| Compound | Space group | Functional | Result |
|---|---|---|---|
| CdI2-type MgBr2 | P-3m1 | PBE+D3(BJ) | shear modulus (Hill average) 11.36 GPa; Young's modulus (Hill average) 28.60 GPa; elastic constant C11 61.01 GPa; elastic constant C12 16.54 GPa; elastic constant C13 6.55 GPa |
| SSeSn₄Te₂ | P4/mmm, #123 | PET-OMat-S (machine-learned potential) | shear modulus (Hill average) 21.47 GPa; Young's modulus (Hill average) 56.36 GPa; elastic constant C11 120.5 GPa; elastic constant C12 14.65 GPa; elastic constant C13 15.89 GPa; elastic constant C33 117.8 GPa |